First-principles data

We ran DFT (r2SCAN) on BaO8OsP2 (space group C2/m) and found that its V_zz at the Os nucleus is -39.7 ×10²¹ V/m² and its EFG asymmetry parameter η at the Os site is 0.38.
We ran DFT (r2SCAN) on AuO2Pd (space group P63/mmc) and found that its modulus of rigidity is 26.5 GPa, its modulus of elasticity is 75.3 GPa and its universal anisotropy index A^U is 1.6.
We ran DFT (r2SCAN) on Pd2Ti4Zn (space group R-3m) and found that its θ_CW is 310 K.
When NdVO4 (space group I41/amd) (on the r2SCAN structure) is calculated with G₀W₀@PBE (remark: 4f levels left out), the calculated direct band gap is 4.94 eV. Experiment gives it an optical gap of 3.72 eV (zircon, single crystal, 298 K, UV-vis absorption).
When Ba8Fe8O21 (space group P1) is calculated with DFT (r2SCAN), the θ_CW is -794 K.
We ran r2SCAN shifted to the HSE06 gap on Cu2Li2S4U (space group C2/m) and found that its linear absorption coefficient (direct transitions, 589 nm) is 10 per μm and its ideal solar cell efficiency for a 0.5 μm thick absorber with direct absorption only is 24.5 %.
We ran r2SCAN with HSE06 band edges on O-site F in Hf3O8Sr2 (space group C2/m) (site 8j at 0.1 0.22 0.89, in the growth that favours it most) (remark: further charges may be stable) and found that its E_form (E_F at midgap) is -0.95 eV.
We ran DFT (r2SCAN) on the 193Ir Mössbauer spectrum of Ge3Ir2Tb3 (space group Cmcm) and found that its quadrupole splitting (QS) at the Ir site is 4.12 mm/s, its V_zz at the Ir nucleus is 26.7 ×10²¹ V/m² and its EFG asymmetry parameter η at the Ir site is 0.08.
When MnN8Na4Np3 (space group P-1) is calculated with DFT (r2SCAN), the E_above_hull is 40 meV per atom.
When GdYAg2O4 (space group P-3m1) is calculated with r2SCAN with spin–orbit coupling, the magnetocrystalline anisotropy constant is 0.19 MJ/m³ and the E_MAE is 0.16 meV per magnetic atom.
When N-site O in pyrite N2Pt is calculated with hybrid DFT (HSE06), the (0/+1) donor level above the valence band is 1.55 eV and the donor ionization energy (0/+1) is 0.90 eV.
We ran r2SCAN with spin–orbit coupling on B2CoTi2 (space group Cmmm) and found that its magnetocrystalline anisotropy constant is 0.054 MJ/m³, its E_MAE is 0.018 meV per magnetic atom, its anisotropy field is 0.54 T, its κ (magnetic hardness) is 1.04 and its upper bound on (BH)_max is 12 kJ/m³.
When a Bi antisite on the Ga site in BiCa2GaO6 (space group P21/c) is calculated with r2SCAN with HSE06 band edges (remark: further charges may be stable), the (+1/+2) double donor level below the conduction band is 0.26 eV.
We ran hybrid DFT (HSE06) on Ag3F8Mn (space group C222) and found that its calculated band-gap energy is 0.12 eV.
We ran HSE06 with spin–orbit coupling on CB electrons in Ba3C3CoN3 (space group P63/m) and found that its Seebeck coefficient (1e+18 cm⁻³ doping, 900 K) is -620 uV/K, its Seebeck coefficient (1e+19 cm⁻³ doping, 900 K) is -468 uV/K, its Seebeck coefficient (1e+20 cm⁻³ doping, 900 K) is -277 uV/K and its Seebeck coefficient (1e+21 cm⁻³ doping, 900 K) is -125 uV/K.
We ran r2SCAN with spin–orbit coupling on AsFeMg2O6 (space group R3) and found that its magnetocrystalline anisotropy constant is 0.026 MJ/m³ and its E_MAE is 0.016 meV per magnetic atom.